According to DD-PBE0 on HSE06 geometries, Zn on B's site in BN (F-43m) (charge 0, spin 1/2, about C3v symmetry, nucleus: B with 4 N at 1.56 to 1.57 Å, 2.78 Å from the atom with the most spin, mean of 3 alike) has an isotropic ¹¹B hyperfine coupling a of -3.45 MHz, an axial ¹¹B hyperfine coupling b (A∥ = a + 2b) of 0.52 MHz, a quadrupole coupling eQVzz/h of ¹¹B of -0.12 MHz and a net spin on the atom (in its Voronoi cell) of -0.003 electrons. According to harmonic transition-state theory on optB88-vdW//rev-vdW-DF2, the reaction Rh(cod)(Cp)* → Rh(cod)* + (Cp)* on Rh(111) precovered with 1.3 (Cp) per nm² (1.57 nm² cell, cod: 1,5-cyclooctadiene) (remark: the same calculation in rev-vdW-DF2 missed its lab check on clean surfaces' barriers; the path may rise further; only an estimate, as no saddle converged; may be too fast, as any rise to the separated fragments isn't counted) has a log10 of the forward rate constant in s⁻¹ (200 °C) of 7.2, a log10 of the forward rate constant in s⁻¹ (300 °C) of 8.2 and a log10 of the forward rate constant in s⁻¹ (400 °C) of 8.9. At the HSE06 on r2SCAN geometries level, an O atom (bonded to 1 In and 2 Ga; 2.93 Å from the defect) at an O vacancy (charge 0; the missing O was bonded to 1 In and 2 Ga; nearest metals Ga at 1.5 Å, In at 2.1 Å, Ga at 2.1 Å, In at 3.0 Å and In at 3.5 Å) in a-InGaO (In:Ga = 2:1) (remark: such values missed their lab check; a learned potential made the glass) shows a quadrupole coupling C_Q of ¹⁷O of 6.23 MHz. According to HSE06 ΔSCF on r2SCAN+rVV10 geometries, a surface O atom (bonded to 2 Zr, and to Ta of the adsorbate; 0.1 Å above the adsorbate-free surface's top heavy atom) beside intact adsorbed TaCl5 on bare monoclinic ZrO2(-111) (coverage 0.75 per nm²) (remark: its lab check passed, but had no case like this) has a core-level O 1s binding energy (from the vacuum level of the adsorbate-free surface, calibrated to one measured line) of 535.81 eV and a core-level O 1s binding-energy shift (relative to the substrate's own line) of 0.64 eV. According to rev-vdW-DF2, an ordered monolayer of the alkyne C20H38 (R-C≡CH → RCC* + ½ H2, R = octadecyl) on bare Co(0001) (3.81 molecules per nm², 1 per cell) (remark: this kind of calculation missed its lab check; such tilts were far too large) has a tilt of the tails from the surface normal of 47 degrees. According to HSE06, Li on Ga's site next to S on O's site in β-Ga2O3 (C2/m) (charge +1, spin 1/2, on the Ga site with 4 O at a mean 1.84 Å and the O site with 3 Ga at a mean 1.91 Å, about C1 symmetry, nucleus: O with 3 Ga at 1.84 to 1.90 Å, 3.22 Å from the atom with the most spin) (remark: this charge is never the stable one) has a principal ¹⁷O hyperfine value (smallest in size) of -5.70 MHz, a principal ¹⁷O hyperfine value (middle in size) of -5.86 MHz, a principal ¹⁷O hyperfine value (largest in size) of -15.9 MHz and a core-polarization part of the isotropic ¹⁷O hyperfine coupling of 2.50 MHz. At the r2SCAN+rVV10//rev-vdW-DF2 level, CH2 on (CH3)3CN/Mo(110) at a precoverage of 2.9 (CH3)3CN/nm² (1.75 nm² cell) (remark: the same calculation in rev-vdW-DF2 missed its lab check on clean surfaces) shows a formation energy (against CH4(g) and H2(g)) of 0.36 eV. At the RPBE//r2SCAN+rVV10 level, the reaction In(acnac)2* + F* → In vacancy + InF(acnac)2(g) (acnac = 4-iminopent-2-en-2-olate) at a top In atom (originally bonded to 6 F) on (01-12) surface of InF3 (1.17 nm² cell) (remark: not checked against measurements; a state may be metastable; crowded by its periodic images) shows a desorption energy of the etch product of 1.39 eV. At the rev-vdW-DF2 level, CH3CCH on η2-CuAl(001) with mixed Al/Cu termination (cell axes ordered b < c < a) (remark: this method missed its lab check on binding energies) shows a harmonic free energy of adsorption at 10 Pa (200 °C) of -0.67 eV, a harmonic free energy of adsorption at 10 Pa (300 °C) of -0.41 eV and a harmonic free energy of adsorption at 10 Pa (400 °C) of -0.15 eV. At the PBEsol on r2SCAN+rVV10 geometries level, the Mo(110)/w-Al0.67Sc0.33N(0001)/Mo(110) capacitor in short circuit (8 cation planes thick, ordered alloy with zigzag chains of the rarer cation, bcc Mo strained to fit the film, abrupt single-domain model, with Hf in place of all the outermost cations at its top interface) (remark: not checked against measurements) shows a difference between the polarities in the two interfaces' mean electron barrier (polarized up minus down) of -0.24 eV and an energy difference between the polarities (polarized up minus down) of -1.04 J/m². According to r2SCAN+rVV10, SiHMe3 adsorbed on GaN(0001), with NH2 on three in four of the top Ga atoms and NH3 on the rest (coverage 0.95 per nm², intact) (remark: the slab has an unscreened polarization field) has a net Bader charge on the adsorbate of 0.00 e and a vacuum level shift on adsorption of -0.23 eV. According to r2SCAN+rVV10, free-standing SnO2 in the rutile structure (P42/mnm, (110) slab, thickness = 6 cation layers) (2×1 cell, bare) (remark: not checked against measurements) has a surface stress along the cell's 6.40 Å edge (positive if tensile) of 3.07 N/m, a surface stress perpendicular to the cell's 6.40 Å edge (positive if tensile) of -0.82 N/m and a magnitude of the shear surface stress along the cell's 6.40 Å edge of 0.00 N/m. At the r2SCAN+rVV10 level, the Ag(111)/w-Ga0.67Sc0.33N(0001)/Ag(111) capacitor in short circuit (8 cation planes thick, ordered alloy with zigzag chains of the rarer cation, fcc Ag strained to fit the film, abrupt single-domain model, planes counted from the interface that the polarization points away from) (remark: not checked against measurements) shows an out-of-plane polar cation-anion offset in cation plane 7 of 0.55 Å and an out-of-plane polar cation-anion offset in cation plane 8 of 0.62 Å. According to r2SCAN, interstitial oxygen in amorphous indium zinc oxide (In:Zn = 5:1) (at a site where it rests at charge 0 as a peroxide ion, with O bonded to In at 2.12 Å, In at 2.19 Å, and O bonded to In at 2.18 Å, In at 2.42 Å) (remark: a learned potential made the glass; not checked against measurements, and a related check on crystals missed; a single hole may be bound too weakly; one site in one model) has an effective correlation energy U of -0.62 eV. At the r2SCAN on r2SCAN+rVV10 geometries level, intact adsorbed Si(OEt)4 on clean β-Si3N4(0001) surface (coverage 0.67 per nm²) (remark: the surface is metastable, as it has a lower form; partly dissociated, with a bond stretched by over 18%) shows a shift of the vacuum level by the adsorbate (relative to the adsorbate-free surface) of -1.28 eV. According to PBEsol ΔSCF on r2SCAN+rVV10 geometries, a surface O atom (bonded to H and Ti, and to Al of the adsorbate; donating an H bond to O; level with the adsorbate-free surface's top heavy atom) beside intact adsorbed AlCl3 on hydroxylated (001) face of anatase-phase TiO2 bearing 4.7 terminal OH groups per square nanometer (coverage 0.78 per nm²) (remark: its lab check passed, but had no case like this; the real surface's full reconstruction is left out) has a core-level O 1s binding energy (from the vacuum level of the adsorbate-free surface, calibrated to one measured line) of 537.23 eV and a core-level O 1s binding-energy shift (relative to the substrate's own line) of 1.55 eV. At the HSE06 on r2SCAN geometries level, Ni on Si's site at the C core of the basal 90° Shockley partial in SiC (P63mc) (4H polytype, Burgers vector 1/3⟨1-100⟩, line along ⟨11-20⟩, glide plane (0001), core structure: glide set, with the single-period reconstruction, one defect per 12.3 Å of line) (remark: not checked against measurements) shows a transition level above the bulk valence band (0/-1, in the bulk) of 0.82 eV and a transition level above the bulk valence band (-1/-2, in the bulk) of 2.28 eV. At the HSE06 level, the H_i–Ti_Hf center in polar orthorhombic hafnium oxide (Pca2_1) (charge -3, spin 1, about C1 symmetry, nucleus: Ti with 7 O at 2.18 to 2.41 Å, part of the defect and with the most spin) (remark: transition-metal guests' couplings missed their lab check; the electron may be partly the host's own; the orbital term is left out, and may be large) shows an axial ⁴⁷Ti hyperfine coupling b (A∥ = a + 2b) of -2.04 MHz. According to harmonic transition-state theory on r2SCAN+rVV10//rev-vdW-DF2, the surface reaction HBr* + O* ⟶ OH* + Br* over a tetragonal MoSi2(110) slab with Mo–Si termination (remark: the same calculation in rev-vdW-DF2 missed its lab check on barriers) has a log10 of the forward rate constant in s⁻¹ (200 °C, per site at unit coverages) of 9.6, a log10 of the forward rate constant in s⁻¹ (300 °C, per site at unit coverages) of 10.1, a log10 of the forward rate constant in s⁻¹ (400 °C, per site at unit coverages) of 10.4 and a log10 of the backward rate constant in s⁻¹ (300 °C, per site at unit coverages) of 3.8. According to HSE06+D3(BJ), an O dangling bond (backed by one Al and one H) with F in place of the O near the interface of amorphous Al2O3 on monolayer WSe2 (1.9 Å into the amorphous Al2O3 from interface 2) (remark: one site in one model; includes a wider rearrangement of the stack; not checked against measurements) has a passivation reaction energy (negative if exothermic) exchanging atoms with F2 molecules and O2 molecules (Fermi level at mid-gap of monolayer WSe2) of -1.64 eV. According to LAK on r2SCAN geometries, a Ga atom (bonded to 4 O; 2.71 Å from the defect) at an O vacancy (charge +2; the missing O was bonded to 3 Ga; nearest metals Ga at 2.0 Å, Ga at 2.1 Å, Ga at 2.7 Å, Ga at 2.7 Å and Zn at 3.2 Å) in a-GaZnO (Ga:Zn = 5:1) (remark: such values missed their lab check; a learned potential made the glass) has a quadrupole coupling C_Q of ⁷¹Ga of -27.0 MHz. According to HSE06, the Cl_i–Se_Si center in silicon (charge 0, spin 1/2, about Cs symmetry, nucleus: Cl with 1 Si at 2.06 Å, part of the defect, 3.03 Å from the atom with the most spin) (remark: probably depends on the cell's size; sensitive to the k-mesh; rough, as it's sensitive to the k-mesh; the isotropic part lacks core polarization; in a test radical the isotropic part was over 25% off the all-electron value) has a principal ³⁵Cl hyperfine value (smallest in size) of 9.13 MHz, a principal ³⁵Cl hyperfine value (middle in size) of 9.29 MHz and a principal ³⁵Cl hyperfine value (largest in size) of 12.3 MHz. According to transition-state theory on RPBE, a single Ti adatom on Ni(111) under 1.5% of biaxial compression (remark: not checked against measurements) has a rate per path of hopping in the easiest direction (25 °C) of 4.4e+10 s⁻¹ and a rate per path of hopping in the easiest direction (100 °C) of 1e+11 s⁻¹. According to rev-vdW-DF2, Pt(CH2CHCH)* → Pt* + CH2CHCH* on the Pt(111) surface has a Pt-C distance in the transition state (breaking bond) of 2.54 Å, a magnitude of the transition state's imaginary frequency (rigid slab) of 129 cm-1, a net Bader charge on the adsorbate in the transition state of -0.07 e and a zero-point correction to the forward barrier of -0.04 eV. According to HSE06, the V_N–Y_Al center in aluminum nitride (charge -1, spin 1, about Cs symmetry, nucleus: Al with 3 N at 1.90 to 1.95 Å, 2.91 Å from the atom with the most spin, mean of 2 alike) (remark: the ground state is unsure; the isotropic part lacks core polarization) has an isotropic ²⁷Al hyperfine coupling a of 152 MHz and an axial ²⁷Al hyperfine coupling b (A∥ = a + 2b) of 9.11 MHz. At the ωB97X-D3(BJ) level, the gas-phase protolysis NiCp(NO) + HI → NiI(NO) + CpH (remark: spin-contaminated) shows an activation entropy at 298 K and 1 bar (from separated reactants, singlet path) of -112.3 J/(mol K) and a zero-point contribution to the activation enthalpy (from separated reactants, singlet path) of -7.5 kJ/mol. According to r2SCAN, calcium diffusion via vacancies in rhodium aluminide (Pm-3m) (on Al's site, paired with a vacancy of Al) (remark: not checked against measurements) has a solute-vacancy binding energy (positive if they attract) of -0.07 eV. According to HISS, V_N + O near the Al2O3/GaN(0001) interface (0.9 Å into the GaN from interface 2, the N face, (000-1), of GaN against Al2O3) (remark: one site in one model; not checked against measurements) has a passivation reaction energy (negative if exothermic) exchanging atoms with O2 molecules (Fermi level at mid-gap of GaN) of -5.32 eV and a passivation reaction energy (negative if exothermic) from H2O, releasing H2 (Fermi level at mid-gap of GaN) of -2.57 eV. At the r2SCAN + T-matrix and Boltzmann transport level, N_i in wurtzite beryllium oxide (P6_3mc) (charge -1, no free-carrier scattering, 1e20 defects/cm³, 300 K, relaxation-time approximation) (remark: this method missed its lab check on dopants that give free carriers; the defect's scattering is probably a little low) shows a phonon frequency (below which 50% of the heat is carried) of 8.8 THz and a phonon mean free path (below which 50% of the heat is carried) of 39 nm. According to ωB97X-D3(BJ), gaseous V(tBu)Cl3 (name: (tert-butyl)trichlorovanadium) has a V-C distance (center to ligand) of 1.975 Å, a shortest V-Cl distance (center to ligand) of 2.158 Å, a longest V-Cl distance (center to ligand) of 2.174 Å, a smallest C-V-Cl angle of 95 degrees, a largest C-V-Cl angle of 114 degrees and a smallest Cl-V-Cl angle of 109 degrees. According to LDA, GaN, layered hexagonal, buckling suppressed by constraint, cation-site dopants Li (16.7%) and Nb (16.7%) (stress-free, one quasi-random Ga32Li8Nb8N48 cell) (remark: not checked against measurements) has a lattice constant a of 3.349 Å and a lattice constant c of 4.547 Å. According to r2SCAN+rVV10, an O-terminated RuO2(100) / HfO2 (001) (monoclinic, space group P21/c) / O-terminated RuO2(100) capacitor with shorted electrodes (8 cation planes thick, clamped to the polar phase's lattice, twofold axis a along the polar phase's long axis, rutile RuO2 strained to fit the film, single domain) (remark: not checked against measurements) has a lower principal strain of the electrode to fit the film (positive if tensile) of -4.4 % and a higher principal strain of the electrode to fit the film (positive if tensile) of -1.7 %.